Computed values

formula  space group  system  method  remark  result
ordered Mg0.25Cd0.5Hg0.25Te  P3m1, no. 156  ordered P3m1 structure with 40% unlike-atom pairs  SevenNet-0 (machine-learned potential)  -  volume 36.1 Å^3/atom
ordered Mg0.5Zn0.5CuO2  C2, no. 5  -  DFT-LDA  doubtful: it includes the strain energy of another functional's geometry  ΔEf -1.57 eV atom⁻¹
Ti5Te4  I4/m, no. 87  uniaxially strained by -3% along [110], zero transverse strain  PET-MAD-S 1.6 (machine-learned potential)  -  energy difference ΔE with respect to the unstrained lattice 8.094 meV atom⁻¹; axial stress under uniaxial loading (tensile positive) -3.983 GPa
Ag2ZnIn2S5  Cm, no. 8  -  GGA-PBEsol  -  volume 22.8 Å^3/atom